Q: What does SCAN give for Ag2HfRb2Te4 in No. 12 (remark: doubtful: it includes the strain energy of another functional's geometry)?
A: The E_form is -0.8 eV atom⁻¹.

Q: What does PET-MAD-S 1.6 (machine-learned potential) give for orthorhombic beryllium silicon nitride in No. 33?
A: The E_form is -1.4 eV atom⁻¹.

Task: estimate the r²SCAN result for CLaMo2Si2 in No. 123.
Answer: crystal density 6.734 g cm⁻³, average nearest-neighbour interatomic distance 2.336 angstrom, a-axis lattice constant 4.238 angstrom, lattice parameter c 5.478 angstrom and ⟨d⟩ from the Mo site to its 2 NNs 2.119 angstrom

Task: estimate the AK13 result for GaSSeTl in No. 156.
Answer: conduction-band effective mass 0.20 m0